Compound  Space group  System  Theory  Result
Sr₂AgIrO₆  P1̄, no. 2  iridium-193 Mössbauer spectra  DFT (r2SCAN)  quadrupole splitting (Ir) -2.00 mm/s; field gradient Vzz (Ir) -12.4 ×10²¹ V/m²; field gradient's asymmetry (Ir) 0.56
Fe₃RhIr₂  Cmmm, no. 65  iridium-193 Mössbauer spectra  DFT (r2SCAN)  quadrupole splitting (Ir) 0.25 mm/s; field gradient Vzz (Ir) 1.59 ×10²¹ V/m²; field gradient's asymmetry (Ir) 0.30
Nb₂Ni₂Au  P4/mbm, no. 127  gold-197 Mössbauer spectra  DFT (r2SCAN)  quadrupole splitting (Au) 2.34 mm/s; field gradient Vzz (Au) 22.1 ×10²¹ V/m²; field gradient's asymmetry (Au) 0.00
V₄Pt₅Au  P4/mmm, no. 123  gold-197 Mössbauer spectra  DFT (r2SCAN)  quadrupole splitting (Au) 1.05 mm/s; field gradient Vzz (Au) 9.85 ×10²¹ V/m²; field gradient's asymmetry (Au) 0.00
ScNi2Au  P4/mmm  197Au Mössbauer spectrum  DFT (r2SCAN)  quadrupole splitting (Au) -0.79 mm/s; field gradient Vzz (Au) -7.47 ×10²¹ V/m²; field gradient's asymmetry (Au) 0.00
YAuSnTe₃  Pnma, no. 62  gold-197 Mössbauer spectra  r²SCAN+rVV10  quadrupole splitting (Au) 2.26 mm/s; field gradient Vzz (Au) 20.3 ×10²¹ V/m²; field gradient's asymmetry (Au) 0.58
Ba₂AuIn₃  Cm, no. 8  gold-197 Mössbauer spectra  DFT (r2SCAN)  quadrupole splitting (Au) 2.11 mm/s; field gradient Vzz (Au) 19.9 ×10²¹ V/m²; field gradient's asymmetry (Au) 0.07
YNi2Ir3  P6/mmm  193Ir Mössbauer spectrum  DFT (r2SCAN)  quadrupole splitting (Ir) -2.88 mm/s; field gradient Vzz (Ir) -18.6 ×10²¹ V/m²; field gradient's asymmetry (Ir) 0.13
Y₅Ir₂Ag₂  Cmce, no. 64  iridium-193 Mössbauer spectra  DFT (r2SCAN)  quadrupole splitting (Ir) -2.58 mm/s; field gradient Vzz (Ir) -15.0 ×10²¹ V/m²; field gradient's asymmetry (Ir) 0.85
Cu₉Au₂Zn  P4/mmm, no. 123  gold-197 Mössbauer spectra  DFT (r2SCAN)  quadrupole splitting (Au) -0.02 mm/s; field gradient Vzz (Au) -0.148 ×10²¹ V/m²; field gradient's asymmetry (Au) 0.00
Nb5Ir  Cmmm  193Ir Mössbauer spectrum  DFT (r2SCAN)  quadrupole splitting (Ir) 4.29 mm/s; field gradient Vzz (Ir) 27.6 ×10²¹ V/m²; field gradient's asymmetry (Ir) 0.21
Nb₁₂IrSn₃  Pmmm, no. 47  iridium-193 Mössbauer spectra  DFT (r2SCAN)  quadrupole splitting (Ir) -0.29 mm/s; field gradient Vzz (Ir) -1.70 ×10²¹ V/m²; field gradient's asymmetry (Ir) 0.89
CaIrZn₃  P4/nmm, no. 129  iridium-193 Mössbauer spectra  DFT (r2SCAN)  quadrupole splitting (Ir) -2.01 mm/s; field gradient Vzz (Ir) -13.0 ×10²¹ V/m²; field gradient's asymmetry (Ir) 0.00
BaAuAl  P2₁3, no. 198  gold-197 Mössbauer spectra  DFT (r2SCAN)  quadrupole splitting (Au) 4.50 mm/s; field gradient Vzz (Au) 42.4 ×10²¹ V/m²; field gradient's asymmetry (Au) 0.00
Sc₅AuSb₂  Pbam, no. 55  gold-197 Mössbauer spectra  DFT (r2SCAN)  quadrupole splitting (Au) 1.72 mm/s; field gradient Vzz (Au) 15.9 ×10²¹ V/m²; field gradient's asymmetry (Au) 0.37
Au₂NiAl  P4/mmm, no. 123  gold-197 Mössbauer spectra  DFT (r2SCAN)  quadrupole splitting (Au) -1.46 mm/s; field gradient Vzz (Au) -13.7 ×10²¹ V/m²; field gradient's asymmetry (Au) 0.20
CaAu₂Zn₅  Immm, no. 71  gold-197 Mössbauer spectra  DFT (r2SCAN)  quadrupole splitting (Au) 1.96 mm/s; field gradient Vzz (Au) 16.7 ×10²¹ V/m²; field gradient's asymmetry (Au) 0.82
NiAu2ScO6  C2/c  197Au Mössbauer spectrum  DFT (r2SCAN)  quadrupole splitting (Au) -1.26 mm/s; field gradient Vzz (Au) -11.2 ×10²¹ V/m²; field gradient's asymmetry (Au) 0.63
PtCuAuZn  Pmmm  197Au Mössbauer spectrum  DFT (r2SCAN)  quadrupole splitting (Au) 2.27 mm/s; field gradient Vzz (Au) 20.6 ×10²¹ V/m²; field gradient's asymmetry (Au) 0.49
Ba₂IrAuC  P4/mmm, no. 123  gold-197 Mössbauer spectra  DFT (r2SCAN)  quadrupole splitting (Au) -0.23 mm/s
Au₂ZnGa₂  P6₃/mmc, no. 194  gold-197 Mössbauer spectra  DFT (r2SCAN)  quadrupole splitting (Au) -2.51 mm/s; field gradient Vzz (Au) -23.6 ×10²¹ V/m²; field gradient's asymmetry (Au) 0.00
PdCu2Au3In3  P-62m  197Au Mössbauer spectrum  DFT (r2SCAN)  quadrupole splitting (Au) -0.17 mm/s
CrFe₂Ir  I4/mmm, no. 139  iridium-193 Mössbauer spectra  DFT (r2SCAN)  quadrupole splitting (Ir) -2.37 mm/s; field gradient Vzz (Ir) -15.4 ×10²¹ V/m²; field gradient's asymmetry (Ir) 0.00
Ti3Ni2Au  P-3m1  197Au Mössbauer spectrum  DFT (r2SCAN)  quadrupole splitting (Au) -0.34 mm/s; field gradient Vzz (Au) -3.23 ×10²¹ V/m²; field gradient's asymmetry (Au) 0.00